As measured, AlAs (F-43m) has an electron affinity of 3.5 eV (300 K). At the r²SCAN level, the (110) surface of zinc-blende AlAs (F-43m) (10.1 Å film) shows an electron affinity of 4.45 eV.